Calculated properties

* NaReO4 (space group I41/a): r²SCAN+rVV10 ΔE$_f$ -2.00 eV per atom [observed: formation enthalpy -249.4 kcal/mol (298 K)]
* Gd$_2$GaHf$_3$N$_3$ (space group Cmcm): r²SCAN mass per unit volume 11.12 g/cm3, energy above the lowest-energy combination of other phases 8 meV per atom, cohesive energy E$_c$ 6.38 eV per atom, N(E$_F$) 0.27 per eV per atom
* Pd$_4$Ag$_3$Hg (space group Amm2): r²SCAN magnetic moment per atom 0.00 μB per atom
* Ca$_{12}$Si$_3$O$_{16}$(OH)$_4$ (space group P4$_2$/n): PBEsol magnetic moment per atom 0.00 μB per atom
* Na$_3$CaY$_3$O$_7$ (space group R3): HSE06 theoretical bandgap 5.91 eV
* CaMgPd (space group P$\bar{6}$2m), non-spin-polarized: r²SCAN mass per unit volume 4.24 g/cm3, cohesive energy E$_c$ 3.22 eV per atom, N(E$_F$) 0.347 per eV per atom
* Fe$_7$Co$_2$ (space group P$\bar{3}$m1): r²SCAN mass per unit volume 8.19 g/cm3, energy above the lowest-energy combination of other phases 11 meV per atom, cohesive energy E$_c$ 4.79 eV per atom, N(E$_F$) 0.33 per eV per atom
* calcite-type aluminum orthoborate: r²SCAN+rVV10 mass per unit volume 3.63 g/cm3, energy above the lowest-energy combination of other phases -21 meV per atom, cohesive energy E$_c$ 6.71 eV per atom